{"compound": "Mg6Cu16Si7-type Hf6Ni16Ge7", "system": "point defect In_Ge (site 2 of 2), site fraction 1/7", "method": "DFT-PBEsol", "DOS within ~0.4 eV of E_F [states/eV per atom]": 0.619}
{"compound": "Ba3SrSc2Nb2O12", "space_group": "P4mm, no. 99", "method": "revPBE", "remark": "doubtful: it includes the strain energy of another functional's geometry", "formation energy [eV/atom]": -3.05}
{"compound": "GeSiO4(001) surface", "space_group": "P2_1/c, no. 14", "system": "film thickness 9.4 Å", "method": "DFT-PBE", "nearest-neighbor distance averaged over all atoms [Å]": 1.736, "film thickness t from the outermost nuclear positions [Å]": 8.878, "shortest interatomic distance [Å]": 1.639}
{"compound": "In2Ga2Se3Te", "space_group": "P3m1, no. 156", "method": "PBE+D3(BJ)", "a-axis lattice constant [Å]": 3.972, "c lattice constant [Å]": 16.64}